Computed values

* Pt2GeSi (space group P21/m): PET-OMat-S (machine-learned potential) (remark: without LO-TO splitting) maximum zone-center phonon frequency (no LO-TO splitting) 375 1/cm